Computed values

| Formula | Theory | Remark | Standard deviation over sites of the reaction energy per H for filling the vacancy from H₂ gas, charge state 0 empty and +1 filled, Fermi level at the CBM [eV] |
|---|---|---|---|
| H_O in a-InHfO (In:Hf = 5:1) | HSE06 (relaxed in HSE06) | a learned potential made the glass; not checked against measurements | 0.39 |